Computed values

We ran r²SCAN+rVV10 on NF3 adsorbed on the clean Al(111) surface (coverage 0.91 per nm², intact) (remark: at best metastable, as a reacted form is lower in r2SCAN+rVV10) and found that its shortest nonbonded F···Al distance between adsorbate F and surface Al is 3.51 angstrom and its largest change in F-N bond length on adsorption is 0.003 angstrom.